First-principles data

[DFT (r2SCAN)] monoclinic HfTiPd4O12 in C2/m, #12: excess enthalpy over a mechanical mixture of P-31m TiPd2O6 and P-31m HfPd2O6 = 7.768 meV/atom